Simulation summary

Formula & Symmetry & Case & Method & Remark & Indium-115 isotropic HFC constant [MHz] & ¹¹⁵In anisotropic HF coupling A_aniso (A∥ = A_iso + 2A_aniso) [MHz] \\
\hline
bixbyite In2O3 & Ia-3 & Hf on In's site next to interstitial O, charge 0, spin 1/2, on the In site with 6 O at a mean 2.19 Å, about C1 symmetry, nucleus: In with 6 O at 2.09 to 2.22 Å, 3.8 Å from the atom with the most spin & DFT-HSE06 & this charge is never the stable one; the isotropic part lacks core polarization & -41.6 & 2.95 \\